Crystal	Space group	System	Method	Remark	Result
a-SiO2 with an OH site density of 4.1 sites/nm²	-	reaction OH* + OctSH → C8H17S* + H2O (OctSH = 1-octanethiol), A = 2.90 nm² per cell	r2SCAN+rVV10	not checked against measurements; one patch of a glass that a learned potential made; the slab has a lower form	reaction energy from the separated reactants to the adsorbed products -0.62 eV; ΔE_rxn (separated reactants → separated products) -0.05 eV; energy cost of desorbing the volatile by-product 0.56 eV
4H-SiC	P63mc	vacancy of Si next to interstitial H, 4H polytype, charge 0, spin 3/2, on the hexagonal site of Si, about C3v symmetry, nucleus: C with 1 H at 1.11 Å and 3 Si at 1.87 Å, 3.34 Å from the atom with the most spin	PBEsol on HSE06 geometries	a state with opposed spins is lower; not HSE06's ground state	isotropic ¹³C hyperfine coupling constant 4.69 MHz; axial component b of the carbon-13 hyperfine tensor (A∥ = a + 2b) 1.59 MHz; net unpaired spin inside the atomic Voronoi polyhedron 0.044 electrons
gas-phase abstraction pathway from BBr3 + CH3 to BBr2 + CH3Br	-	-	ωB97M-V//ωB97X-D3(BJ)	-	heat of reaction ΔH at 298 K 125.5 kJ/mol; Gibbs free energy of reaction at 100 °C and 1 bar 118.2 kJ/mol; Gibbs free energy of reaction at 200 °C and 1 bar 116.7 kJ/mol; Gibbs free energy of reaction at 300 °C and 1 bar 115.4 kJ/mol; Gibbs free energy of reaction at 400 °C and 1 bar 114.2 kJ/mol
dissociative electron attachment to gas-phase GaF2Cl yielding Cl⁻ and GaF2	-	-	r2SCAN-D4//ωB97X-D3(BJ)	not checked against measurements	thermochemical reaction threshold ΔE(0 K) 0.49 eV
S_1 on Ni(111)	-	-	r2SCAN+rVV10	this method missed its lab check on barriers	hopping barrier along the easiest diffusion direction 0.311 eV
the product complex of the gas-phase protolysis PtCl2(CO)2 + HCOOH → Pt(HCOO)Cl(CO)2 + HCl	-	singlet	PBE0-D3(BJ)//ωB97X-D3(BJ)	not checked against measurements	298 K enthalpy referenced to the isolated reactants 15.9 kJ/mol
H-saturated Si(100)-2×1 (two H per dimer, one on each Si)	-	reaction Si-H* + ZrCl4 → Si-Cl* + ZrHCl3 (ligand's swap with surface hydrogen), in-plane supercell area of 1.18 nm²	HSE06-D3(BJ)//r2SCAN+rVV10	not checked against measurements	E(pre-reaction complex) − E(surface) − E(gas-phase reactant) -0.68 eV; ΔE_rxn (separated reactants → separated products) 1.13 eV; E(adsorbed products before desorption) − E(separated reactants) 0.18 eV; energy change on desorption of the product molecule (adsorbed → gas) 0.95 eV
gas-phase reaction Si(CH3)2(N(CH3)2)2 + SiF(OH)(OSiH3)2 → Si(CH3)2(N(CH3)2)(OSiF(OSiH3)2) + HN(CH3)2	-	second reactant: a molecular model of a silanol beside a fluoride; surface modeled: silica	PBE0-D3(BJ)//ωB97X-D3(BJ)	not checked against measurements; part of the path wasn't followed, so the barrier may be higher	enthalpy of the singlet transition state relative to the separated reactants at 298 K 17.7 kJ/mol
gas-phase reaction TaCl5(thf) → TaCl5 + THF	-	thf: tetrahydrofuran	CCSD(T)//PBE0-D3(BJ)	not checked against measurements	bond dissociation enthalpy (BDE) at 298 K 109.1 kJ/mol
beta-Ga2O3	C2/m, monoclinic	complex of an Al substitutional on Ga and the Ga vacancy (AlGa–VGa), charge -1, spin 1, on the Ga site with 4 O at a mean 1.84 Å and the Ga site with 4 O at a mean 1.84 Å, about C2h symmetry, nucleus: Ga with 4 O at 1.82 to 1.88 Å, 3.23 Å from the atom with the most spin, mean of 4 alike	r2SCAN on HSE06 geometries	-	e²qQ/h for ⁶⁹Ga 15.0 MHz; net unpaired spin inside the atomic Voronoi polyhedron -0.001 electrons
pair of neutral Ca and La atoms in vacuum	-	putative electronic ground state	scalar-relativistic r2SCAN	-	highest occupied molecular orbital energy at a separation of 0.25 Å -5.05 eV; highest occupied molecular orbital energy at a separation of 0.3 Å -4.28 eV; highest occupied molecular orbital energy at a separation of 0.35 Å -4.93 eV; highest occupied molecular orbital energy at a separation of 0.4 Å -4.63 eV; highest occupied molecular orbital energy at a separation of 0.45 Å -3.63 eV; highest occupied molecular orbital energy at a separation of 0.5 Å -3.08 eV
polar orthorhombic (Pca21) ZrO2 with Si on 6.25% of the cation sites	-	(111) film at -2% biaxial strain, one quasi-random Zr30Si2O64 cell, uniform polarization reversal with oxygen crossing the cation planes, through Pbcm	r2SCAN+rVV10	this method missed its lab check; the polar phase is strongly distorted; real films switch at far lower fields	intrinsic switching field from the maximum slope of the energy path, forward 28.7 MV/cm; intrinsic coercive field from the maximum slope of the switching path, backward 16.1 MV/cm
the reaction CH3CCH* → CH3CC* + H* on Cu(111)	-	-	optB88-vdW//rev-vdW-DF2	the same calculation in rev-vdW-DF2 missed its lab check	forward activation barrier from the adsorbed reactant 1.56 eV; apparent activation barrier, referenced to the gas-phase reactant 0.31 eV
gas-phase reaction Nb(iPr)Cl4 → NbCl4 + iPr	-	-	CCSD(T)//PBE0-D3(BJ)	not checked against measurements	bond dissociation enthalpy (BDE) at 298 K 152.1 kJ/mol
pair of neutral Ge and Sn atoms in vacuum	-	lowest electronic state found, unrestricted calculation	scalar-relativistic r2SCAN	-	twice the total spin projection (2S_z) at 0.3 Å 0.00; twice the total spin projection (2S_z) at 0.35 Å 2; twice the total spin projection (2S_z) at 0.45 Å 2; twice the total spin projection (2S_z) at 0.5 Å 2; twice the total spin projection (2S_z) at 0.7 Å 2; twice the total spin projection (2S_z) at 0.8 Å 0.00
amorphous-phase InGaZnO4	-	Ga atom (bonded to 4 O; 3.87 Å from the defect) at interstitial H (charge +1; as a hydroxyl; nearest metals Zn at 2.3 Å, Zn at 2.4 Å, Zn at 2.5 Å, In at 2.5 Å and In at 2.7 Å)	DFT-r2SCAN	such values missed their lab check; a learned potential made the glass	quadrupole interaction constant C_Q of the ⁷¹Ga nucleus 20.0 MHz; ηQ 0.35
non-crystalline In–Ga–Zn oxide with [In]:[Ga]:[Zn] = 2:1:1	-	O atom (bonded to 1 In and 2 Ga; 3.08 Å from the defect) at an O vacancy (charge 0; the missing O was bonded to 1 In, 1 Ga and 2 Zn; nearest metals In at 1.5 Å, Ga at 1.8 Å, Zn at 1.8 Å, Zn at 2.8 Å and Ga at 3.7 Å)	DFT-r2SCAN	not checked against measurements; a learned potential made the glass; with the core hole its sign may differ	initial-state oxygen 1s core-electron binding energy minus its mean value in the film without defects 0.17 eV; defect-induced initial-state shift in the O 1s binding energy of the same atom 0.00 eV
pair of neutral K and Ir atoms in vacuum	-	lowest potential curve found, separated-atom asymptote set to zero	scalar-relativistic ωB97M-V	not checked against measurements; lacks spin-orbit coupling, which matters here	potential energy of interaction with the atoms 1 Å apart 140.3 eV; potential energy of interaction with the atoms 1.1 Å apart 87.95 eV; potential energy of interaction with the atoms 1.2 Å apart 55.53 eV; potential energy of interaction with the atoms 1.3 Å apart 34.84 eV; potential energy of interaction with the atoms 1.4 Å apart 21.50 eV; potential energy of interaction with the atoms 1.5 Å apart 12.95 eV
layer of adsorbed C5H7O2 on a Ru(10-11) slab	-	0.93 nm² cell, acac: acetylacetonate	r2SCAN+rVV10//rev-vdW-DF2	not checked against measurements; at best metastable in rev-vdW-DF2; a forced packing, past saturation	average formation energy per adsorbate at a coverage of 5.4 nm⁻², relative to gas-phase CH4, H2O and H2 5.68 eV
indium zinc oxide (amorphous, 1 In per 2 Zn)	-	O atom (bonded to 1 In and 3 Zn; 3.56 Å from the defect) at interstitial H (charge +1; as a hydroxyl; nearest metals Zn at 2.4 Å, Zn at 2.6 Å, Zn at 2.6 Å, In at 2.7 Å and In at 2.8 Å)	HSE06 on r2SCAN geometries	such values missed their lab check; a learned potential made the glass	¹⁷O quadrupole coupling constant (C_Q) 2.14 MHz
an extra Ru atom in amorphous Ta50Si20N30	-	relaxed from the largest voids, mean over sites	DFT-r2SCAN	this method missed its lab check; a learned potential made the glass; single hops understate the barrier to diffusion	single-hop diffusion barrier, easiest hop 1.27 eV; E_sol at the saddle point of the easiest hop, referenced to bulk Ru 1.09 eV
Co(CH2CHCH2)(CO)2 + H2O → CoH(CH2CHCH2)(OH)(CO)2 (gas phase, oxidative addition)	-	-	ωB97M-V//ωB97X-D3(BJ)	this method missed its lab check on activation energies	enthalpy of the singlet transition state relative to the separated reactants at 298 K 145.1 kJ/mol
H interstitial in amorphous In-Ga-O (In:Ga = 1:5)	-	averaged over sites	HISS	a learned potential made the glass; leaves out levels buried in the valence band, so may be too shallow	occupied KS level of H measured from the conduction-band minimum, q = -1 -3.56 eV
pristine Co(0001)	-	Cl atom (in Cl2Si; bonded to Si, and to Co of the surface) of reacted Si2Cl6 (split into Cl3Si2 (on Co) and 3 × Cl (on Co)), areal coverage of 1.19 per square nanometer	r2SCAN ΔSCF on r2SCAN+rVV10 geometries	its lab check passed, but had no case like this; other products may be lower	Cl 2p3/2 core-electron binding energy (CEBE) from EF on a scale anchored to one measured line 198.91 eV
reaction AlH(Me-amd)* → Al(Me-amd)* + H* on Rh(111)	-	Me-amd: N,N'-dimethylacetamidinate	rev-vdW-DF2	this method missed its lab check	forward activation barrier from the adsorbed reactant 0.05 eV
Os8Y3B6	Fmmm, orthorhombic	r²SCAN geometry, a < b < c setting	r2SCAN + spin-orbit coupling + Boltzmann transport with a constant mean free path	the same calculation in r2SCAN missed its lab check	nH(295 K) from the magnitude of the mean Hall coefficient 3.40 ×10²² cm⁻³; Hall mobility μH at 295 K per nanometer of mean free path 0.845 cm²/Vs
CH3CH(CH2)CH3 on the Al-precovered (13.8 atoms nm⁻²), Al/Sc-terminated Al3Sc(111) surface	-	in-plane cell area 1.16 nm²	rev-vdW-DF2	-	net QTAIM charge on the adsorbate -0.71 e; Δφ on adsorption -0.07 eV; highest harmonic wavenumber of the adsorbate 2995 1/cm
aqueous conversion of [Pb(C2H6O7P2)(H2O)3] (square pyramidal, singlet, ligand bound by 2 phosphoryl O, protonated at alcohol O and phosphoryl O ×2) to [Pb(C2H6O7P2)(H2O)4] (octahedral, singlet, ligand bound by 2 phosphoryl O, protonated at alcohol O and phosphoryl O ×2)	-	balanced by liquid water; ligand, in any protonation state: 1-hydroxyethane-1,1-diphosphonate	ωB97M-V/SMD//B3LYP-D4 with 12 explicit outer waters and a learned potential's vibrations	not checked against measurements; unsure by about 10 kJ/mol	standard-state Gibbs free energy change (25 °C) 10.0 kJ/mol
splitting of chemisorbed CNH into adsorbed CN and a hydrogen adatom on Si-terminated WSi2(112) with the tetragonal structure	-	-	harmonic transition-state theory on RPBE//rev-vdW-DF2	-	300 °C reverse rate constant per site at unit coverages, log10(k/s⁻¹) -0.5
process OsOF4(g) + e⁻ → OsOF3(g) + F⁺(g) + 2e⁻	-	-	ωB97M-V//ωB97X-D3(BJ)	not checked against measurements	thermochemical reaction threshold ΔE(0 K) 21.08 eV
adsorbate-free MgO(100)	-	reaction MgCl2(NH3)2* + 2 H* (on O) → Mg vacancy holding 2 H + MgCl2(NH3)2(g) at a top Mg atom (originally bonded to 5 O), surface area of 1.41 nm² per cell	RPBE//r2SCAN+rVV10	not checked against measurements; a state may be metastable	etch product desorption energy 0.80 eV
trifluoroacetylacetone (enol) adsorbed on bare CoSi2(111), ending in a Si-Co-Si trilayer	-	coverage 0.91 per nm², intact	r2SCAN+rVV10	distant slab atoms move, so it may depend on the cell's size	net atoms-in-molecules (Bader) charge on the adsorbate -1.42 e; ΔΦ -0.73 eV